When 3C-SiC (F-43m) with Al on 1.56% of the Si sites (7.6×10²⁰ cm⁻³) (periodic array of neutral dopants, at the undoped r2SCAN lattice) is calculated with r²SCAN (remark: the same calculation in HSE06 missed its lab check), the SOC correction to m*_opt for the undoped host with rigid bands filled to the same hole density is 1 %.
We ran a collision-limit estimate on CCSD(T)//PBE0-D3(BJ) on the gas-phase reaction TiCl3(acac) → TiCl3 + acac (acac: acetylacetonato) (remark: not checked against measurements) and found that its log10(k∞,max/s⁻¹) at 200 °C is -21.2, its log10(k∞,max/s⁻¹) at 300 °C is -13.9 and its log10(k∞,max/s⁻¹) at 400 °C is -8.8.